Simulation summary

r2SCAN+rVV10 with HSE06 band edges gives the SrF2(111)/BaSnO3(100) heterojunction, lattice match 3 a valence offset (film less substrate) of -2.91 eV and a conduction offset (film less substrate) of 3.58 eV. r2SCAN+rVV10 with HSE06 band edges predicts that the NaCl(100)/CdGeAs2(100) heterojunction has a valence offset (film less substrate) of -3.21 eV and a conduction offset (film less substrate) of 3.02 eV.